First-principles data

HSE06 predicts that oxygen incorporated on the carbon sublattice adjacent to gallium incorporated on the silicon sublattice in 4H-silicon carbide (4H polytype, charge 0, spin 1/2, on the hexagonal site of Si and the quasi-cubic site of C, about C1 symmetry, nucleus: Si with 4 C at 1.88 to 1.90 Å, 2.88 Å from the atom with the most spin) (remark: the isotropic part lacks core polarization) has an isotropic hyperfine constant a(²⁹Si) of -51.9 MHz and a ²⁹Si anisotropic hyperfine parameter b (with A∥ = a + 2b) of -2.04 MHz.
DD-PBE0 on HSE06 geometries predicts that a nickel interstitial adjacent to a substitutional selenium dopant in Si (silicon) (charge +1, spin 1/2, about Cs symmetry, nucleus: Si with 3 Si at 2.33 to 2.34 Å and 1 Se at 2.49 Å, with the most spin) (remark: probably depends on the cell's size; the isotropic part lacks core polarization) has an isotropic hyperfine constant a(²⁹Si) of -25.3 MHz and a ²⁹Si anisotropic hyperfine parameter b (with A∥ = a + 2b) of -14.6 MHz.